ordered Mg₂Sn₀.₅Si₀.₅O₄ (F4̄3m), +3% (001) biaxial strain by MACE-MPA-0 (machine-learned potential) → volume 11.2 Å³/atom